{"compound": "low-cristobalite SiO2(101) (single-silanol coverage: 4.9 nm⁻²)", "system": "band of the O-H stretch of weakly hydrogen-bonded OH bonded to Si (the higher in wavenumber of 2 such; one mode per cell) at the reacting site after the step O-H* + MoCl5 → O-MoCl4* + HCl, 1.6 nm² cell", "method": "r²SCAN+rVV10", "remark": "not checked against measurements; the product may have lower forms", "infrared intensity (per cell, field normal to the surface) [km/mol]": 5.3}